| formula | space group | case | functional | remark | result |
|---|---|---|---|---|---|
| In-Ga-Zn oxide (amorphous, 2:1:2 metal atomic ratio) | - | Zn atom (with a share of the trapped electrons; neighbours O at 1.91, 2.03, 2.18 and 2.34 Å; nearest metal Zn at 2.44 Å; 2.59 Å from the defect) at interstitial H (charge -1; as a hydroxyl; nearest metals Zn at 2.6 Å, In at 2.6 Å, In at 2.9 Å, In at 2.9 Å and In at 3.0 Å) | LAK ΔSCF on r2SCAN geometries | not checked against measurements; a learned potential made the glass; it may ionize in a larger cell; metals trap two of the electrons, and in HSE06 such forms are almost never as stable as charge +1; without the cell's charged background, about 0.2 eV higher per unit of positive charge | zinc 2p core-level binding energy minus its mean value in the film without defects -0.78 eV |
| structurally distorted (100)-oriented cubic TaN with a bare surface | - | F atom (bonded to Ta of the surface) of reacted CF3 (split into CF2 (on Ta) and F (on Ta)), coverage 0.65 per nm² | PBEsol ΔSCF on r2SCAN+rVV10 geometries | not checked against measurements; the thin slab distorts; the surface is metastable, as it has a lower form; the slab is probably too thin, so it may be 0.4 eV off; other products may be lower | ΔBE(F 1s) vs. F bonded to H in HF(g) (adsorbate-free surface work function Φ added) -6.59 eV |
| a regular Si-O bond near the interface of SiO2 on relaxed Si0.25Ge0.75(001) | - | 0.4 Å into the Si0.25Ge0.75 from interface 1, total charge 0, reaction: Si-O + H2 → Si-H + H-O | RPBE + transition-state theory with a kT/h prefactor | one path at one site in one model; not checked against measurements | lg(kf/s⁻¹), ZPE-corrected, at 125 °C -12.6; lg(kf/s⁻¹), ZPE-corrected, at 400 °C -2.0 |
| amorphous Ga-Zn mixed oxide with a molar Ga-to-Zn ratio of 5:1 | - | O atom (bonded to 3 Ga; 3.12 Å from the defect) at an O vacancy holding one H (charge +1; as H on metal; the missing O was bonded to 3 Ga; nearest metals Ga at 1.6 Å, Ga at 2.0 Å, Ga at 3.0 Å, Ga at 3.1 Å and Zn at 3.3 Å) | HSE06 on r2SCAN geometries | such values missed their lab check; a learned potential made the glass; includes a lasting rearrangement of the glass | ¹⁷O C_Q 6.36 MHz |
| amorphous In-Zn mixed oxide with a molar In-to-Zn ratio of 1:2 | - | nearest metal to an H on metal at an O vacancy holding one H (charge +1) | LAK ΔSCF on r2SCAN geometries | not checked against measurements; a learned potential made the glass; some sites include a lasting rearrangement of the glass | site-to-site variation (1σ) in the Zn 2p core-level shift across the 18 sites where the atom in question is Zn 0.19 eV |
| As2Se3 (amorphous) | - | reaction As-Se + NH3 → As-NH2 + H-Se of one molecule with one As-Se bond, at one 2.42 Å bond picked as typical, with the attacked As bonded to 3 Se, and the leaving Se to 2 As at an angle of 100° to the bond | rev-vdW-DF2 on r2SCAN+rVV10 geometries | the same calculation in r2SCAN+rVV10 missed its lab check on reaction energies; a learned potential made the glass | ΔEr with respect to the isolated gas molecule and the empty glass host (exothermic if < 0) 1.33 eV |
| antipolar orthorhombic (Pbca) ZrO2 with Sr on 6.25% of the cation sites and compensating vacancies on 3.12% of the O sites | - | clamped to the polar phase's (001) plane at 0% biaxial strain, in its own lowest orientation, one quasi-random Zr30Sr2O62 cell | HSE06 on r2SCAN+rVV10 geometries | not checked against measurements | energy relative to the polar orthorhombic Pca2_1 film -19.6 meV per formula unit |
| Al7BN8 | Cm | Bi on Al's site, an ordered alloy, on the 4b site with 4 N neighbours at a mean 1.88 Å | DD-RSH-CAM | - | 0–0 transition energy for electron capture starting from charge state +1 3.28 eV; reorganization energy for electron capture by the q = +1 defect 0.82 eV; average phonon energy for electron capture in charge state +1 91 meV; lower bound on the Huang–Rhys factor S for electron capture in charge state +1 9.1; classical electron capture barrier for charge state +1 1.84 eV; peak emission energy Eem for electron capture at charge +1 (if radiative) 2.46 eV |